First-principles data

formula & symmetry & case & functional & remark & result \\
\hline
PbClI & P3m1 & - & r²SCAN+rVV10 & - & lattice constant a 4.465 Å; lattice constant c 6.291 Å; density 5.650 g/cm³; mean distance to the nearest neighbour 3.026 Å; mean spacing of the layers 6.291 Å \\
AlCuF$_6$(11-20) surface & R-3 & 9.7 Å thick & LDA+U & - & magnetic moment 0.12 μB/atom \\
Ti$_2$CoSe$_4$(110) surface & C2/m & 10.0 Å thick & vdW-DF-cx & - & magnetic moment 0.10 μB/atom \\
CrTi$_3$Zr$_2$N$_6$ & C2/m & neutral vacancy on the Ti sublattice (site 1 of 2), 24-atom supercell & PBEsol & - & density of states within about 0.4 eV of the Fermi level 0.366 states/eV per atom; spin polarisation near the Fermi level -1.37 %; net spin moment of the cell 3.589 μB; largest spin moment on one atom 1.816 μB \\
CsH$_6$AsC$_2$Se$_2$ & C2/c & Ge replacing As, 1 out of 4 & PBEsol & - & net spin moment of the cell 1 μB; largest spin moment on one atom 0.278 μB \\
AlAg & R-3m & Sn replacing Al (next to 3 Ag and 9 Al), 1 out of 16 & r²SCAN+SOC & doubtful & density of states within about 0.4 eV of the Fermi level 0.263 states/eV per atom \\
4Hc-TaSe2 & P63mc & C substituting for Se (site 1 of 4), 1 in 24 & BEEF-vdW & - & density of states within about 0.4 eV of the Fermi level 0.602 states/eV per atom \\
Mo$_6$W$_5$V(001) surface & Immm & 19.9 Å thick & PBEsol & doubtful & density of states within about 0.2 eV of the Fermi level 0.620 states/eV per atom \\